Calculated properties

At the HSE06 level, Mg₈PtMo₁₅O₅₆ (P1) shows a theoretical energy band gap of 2.43 eV.
At the the study of a defect (r2SCAN, against HSE06's band edges, with one trapped carrier's self-interaction removed) level, the point defect As_Se in SrLa₂Se₄ (I-42d) shows a defect formation enthalpy at mid-gap E_F under the growth conditions most favourable to the defect of 0.82 eV.
According to r²SCAN, ZnGe₂P₂ (I4₁/amd) has a mean atomic volume of 20.6 Å³ per atom.
According to HSE06, LiTaSiO5 (P21/c) has a theoretical direct band gap of 5.53 eV.
According to r²SCAN, the neutral point defect Va_Nd in Nd₂Os₃B₅ (C2) (in the neodymium-rich limit) has a ΔE_f of 3.53 eV.
At the r²SCAN level, ScZr₅Cu₂Ga₂Si₇S₂(001) surface (Pmmn) (slab: large) shows a H adsorption energy (r2SCAN) of 0.08 eV, a CO adsorption energy using the regularized-restored SCAN (r²SCAN) functional of -0.88 eV and a ΔE(H*) − ΔE(CO*) computed with r2SCAN of 0.97 eV.
At the r2SCAN+D4 level, 1T-CrTe2 (P-3m1) shows an exfoliation energy (E_exf) of 25.1 meV Å⁻² and an exfoliation energy E_exf (dispersion term omitted) of 11.5 meV Å⁻².
According to r²SCAN, the (201) surface of BaLa2BC2O (Cmcm) has a workfunction of 1.67 eV.